DFT results

Q: What does r2SCAN on r2SCAN+rVV10 geometries give for a surface Ir atom (bonded to 9 Ir, and to O of the adsorbate; 1.2 Å below the adsorbate-free surface's top heavy atom; one of 2 alike) beside reacted Si(OEt)4 (split into C6H15O3Si (on Ir and O) and C2H5O (on Ir)) on Ir(111), with a quarter layer of O in fcc hollows (2×2) (coverage 0.98 per nm²) (remark: other products may be lower)?
A: The Bader charge on Ir in the ground state is 0.17 e, the Ir Bader charge (core-hole state, incl. hole charge) is 0.00 e and the range (max − min) of Ir 4f7/2 shifts over like atoms in the initial-state approximation is 0.32 eV.